DFT results

Crystal; Case; Functional; Remark; net atomic charge on the attacked Zn (Bader) [e]; AIM charge on the departing oxygen atom [e]; Bader effective charge of the N atom originating from the molecule [e]; net atomic charge of the transferred H from Bader analysis [e]
amorphous ZnSnO3; reaction Zn-O + NH3 → Zn-NH2 + H-O of one molecule with one Zn-O bond, at one 2.01 Å bond picked for a low transition state, with the attacked Zn bonded to 4 O, and the leaving O to 2 Sn and 1 Zn at angles of 98° and 132° to the bond, with the molecule beside it, before it reacts; r²SCAN+rVV10; "a learned potential made the glass; other bonds change too"; 1.30; -1.29; -1.31; 0.47